Computed values

formula, space group, method, remark, result
Cs2TlAs, Amm2, r²SCAN, -, a-axis lattice constant 4.464 Å; cell length b 5.709 Å; unit-cell parameter c 13.97 Å; crystal density 5.085 g/cm^3; mean distance to the closest neighbouring atom 3.319 Å
Pb3Be4S3Te4, "R3m, No. 160", PBEsol, -, E_f -0.34 eV atom⁻¹
VMo5Sn2, "P-4m2, No. 115", r²SCAN, -, calculated electronic band gap 0.00 eV
C6Br6, "P2_1/c, No. 14", LDA, doubtful: it includes the strain energy of another functional's geometry, E_f 0.06 eV atom⁻¹
C14H10As4, "P-1, No. 2", r²SCAN+D4, doubtful: it includes the strain energy of another functional's geometry, E_f 0.12 eV atom⁻¹
CaH2, "Fm-3m, No. 225", LDA, -, 589 nm reflectivity 14.68 %; refractive index at a wavelength of 589 nm 2.242; extinction coefficient k at 589 nm 0.002; refractive index at a wavelength of 193 nm 1.660; extinction coefficient k at 193 nm 1.179
AgNi2Sn4, "R-3m, No. 166", HSE06, doubtful: it includes the strain energy of another functional's geometry, E_f -0.17 eV atom⁻¹
ThFe2Si2, "I4/mmm, No. 139", r²SCAN, -, N(E) within ~0.2 eV of EF 0.596 states/eV per atom